DFT results

[DFT-LDA] MoW in Cmmm, #65, +3% biaxial strain parallel to (010): maximum first-shell Mo–neighbour separation r_max = 2.794 angstrom, (010) out-of-plane strain = -2.493 %
[DFT (PBE)] WMoO6 in Cmm2, at 6 GPa: maximum first-shell Mo–neighbour separation r_max = 1.790 angstrom, change in cell volume = -4.034 %
[r2SCAN meta-GGA] AlGaHfMoO₈ in Cm, #8, -2.4% biaxial strain parallel to (010): maximum first-shell Mo–neighbour separation r_max = 2.108 angstrom, (010) out-of-plane strain = 1.597 %
[PBE+D3(BJ)] MoSeTe in P21/m, +1.6% biaxial strain in the (001) plane: maximum first-shell Mo–neighbour separation r_max = 2.844 angstrom, (001) out-of-plane strain = -2.484 %
[rev-vdW-DF2] Mo4SeTe7 in Pm, +3% biaxial strain in the (001) plane: maximum first-shell Mo–neighbour separation r_max = 2.768 angstrom, (001) out-of-plane strain = -1.574 %
[DFT (PBEsol)] Mo₅Nb₂ in Fmmm, #69, +2% strain applied along the [100] axis: maximum first-shell Mo–neighbour separation r_max = 3.226 angstrom, mean strain normal to the load axis = -0.519 %
[DFT (PBEsol)] Ge₂MoSi₂W in C2/m, #12, -0.75% biaxial strain parallel to (010): maximum first-shell Mo–neighbour separation r_max = 2.658 angstrom, (010) out-of-plane strain = 0.417 %
[PBE+D3(BJ)] Mo₂S₆W in Cm, #8, -0.75% strain applied along the [010] axis: maximum first-shell Mo–neighbour separation r_max = 2.410 angstrom, mean strain normal to the load axis = 0.160 %
[PBE+D3(BJ)] MoSe₄W in Pmma, #51, -0.5% biaxial strain parallel to (001): maximum first-shell Mo–neighbour separation r_max = 2.533 angstrom, (001) out-of-plane strain = 0.135 %
[DFT (PBE)] Fe₃Ge₂Mo₃ in Pmmm, #47, -4.5% strain applied along the [100] axis: maximum first-shell Mo–neighbour separation r_max = 2.976 angstrom, mean strain normal to the load axis = 1.920 %
[r2SCAN meta-GGA] MoN₃W₂ in Amm2, #38, -1% biaxial strain parallel to (001): maximum first-shell Mo–neighbour separation r_max = 2.225 angstrom, (001) out-of-plane strain = 0.708 %
[DFT (PBEsol)] Cr3WMo2N6 in Cm, -3% uniaxial strain along [010]: maximum first-shell Mo–neighbour separation r_max = 2.167 angstrom, mean strain normal to the load axis = 0.730 %
[PBE+D3(BJ)] Mo₃ReS₈ in Pmm2, #25, +0.5% strain applied along the [100] axis: maximum first-shell Mo–neighbour separation r_max = 2.437 angstrom, mean strain normal to the load axis = -0.108 %
[DFT (PBEsol)] CMoN₃Ti₃ in Amm2, #38: maximum first-shell Mo–neighbour separation r_max = 2.244 angstrom
[PBE+D3(BJ)] WMo2ReS8 in Imm2, +2.4% biaxial strain in the (010) plane: maximum first-shell Mo–neighbour separation r_max = 2.416 angstrom, (010) out-of-plane strain = -0.986 %
[DFT (PBEsol)] Mo₃W in P2/m, #10, +3% strain applied along the [100] axis: maximum first-shell Mo–neighbour separation r_max = 2.794 angstrom, mean strain normal to the load axis = -0.899 %
[DFT (PBE)] MoO₈TaV₂ in Cmmm, #65, -0.75% strain applied along the [100] axis: maximum first-shell Mo–neighbour separation r_max = 2.029 angstrom, mean strain normal to the load axis = 0.197 %
[DFT (PBE)] MoN₅W₄ in Amm2, #38, -1% strain applied along the [010] axis: maximum first-shell Mo–neighbour separation r_max = 2.241 angstrom, mean strain normal to the load axis = 0.233 %
[DFT (PBE)] MoNbSi₈Ti₂Zr₄ in Cm, #8, -2.4% strain applied along the [010] axis: maximum first-shell Mo–neighbour separation r_max = 2.822 angstrom, mean strain normal to the load axis = 0.786 %
[rVV10] Mo₃Te₈W in Pmm2, #25, -1% biaxial strain parallel to (010): maximum first-shell Mo–neighbour separation r_max = 2.761 angstrom, (010) out-of-plane strain = 0.587 %
[DFT-LDA] As₃Mo₄P in C2, #5, +0.5% biaxial strain parallel to (100): maximum first-shell Mo–neighbour separation r_max = 2.559 angstrom, (100) out-of-plane strain = -0.281 %
[PBE+D3(BJ)] MoSe₄Te₄W₃ in Pmm2, #25, -1% strain applied along the [001] axis: maximum first-shell Mo–neighbour separation r_max = 2.704 angstrom, mean strain normal to the load axis = 0.202 %
[DFT (PBE)] WMo2Ni2 in C2/m, -2% uniaxial strain along [100]: maximum first-shell Mo–neighbour separation r_max = 3.094 angstrom, mean strain normal to the load axis = 0.612 %
[DFT (PBEsol)] C₆MoTa₅ in C2/m, #12, under 20 GPa: maximum first-shell Mo–neighbour separation r_max = 2.174 angstrom, change in cell volume = -5.051 %
[r2SCAN meta-GGA] MoN₂W in Pmc2₁, #26, +1.5% biaxial strain parallel to (100): maximum first-shell Mo–neighbour separation r_max = 2.271 angstrom, (100) out-of-plane strain = -0.833 %
[DFT (PBE)] La2WMoN6 in Pmm2, at 10 GPa: maximum first-shell Mo–neighbour separation r_max = 1.792 angstrom, change in cell volume = -9.704 %
[DFT (PBEsol)] Mo₂Re in Fmmm, #69, -2% biaxial strain parallel to (001): maximum first-shell Mo–neighbour separation r_max = 2.728 angstrom, (001) out-of-plane strain = 1.965 %
[DFT (PBEsol)] Mo₃TaW₂ in Pm, #6, +1.5% strain applied along the [100] axis: maximum first-shell Mo–neighbour separation r_max = 3.225 angstrom, mean strain normal to the load axis = -0.469 %
[DFT (PBEsol)] Mo5CrN6 in C2/m, -3% biaxial strain in the (001) plane: maximum first-shell Mo–neighbour separation r_max = 2.174 angstrom, (001) out-of-plane strain = 1.804 %
[DFT (PBEsol)] MoO₃ (molybdenum(VI) oxide), freestanding sheet (remark: doubtful): maximum first-shell Mo–neighbour separation r_max = 2.116 angstrom
[DFT (PBEsol)] MoSi₄Ti in Amm2, #38, -2.4% biaxial strain parallel to (100): maximum first-shell Mo–neighbour separation r_max = 2.771 angstrom, (100) out-of-plane strain = 4.105 %
[DFT (PBEsol)] CMoSnTi in Pmm2, #25, under 6 GPa: maximum first-shell Mo–neighbour separation r_max = 1.956 angstrom, change in cell volume = -5.431 %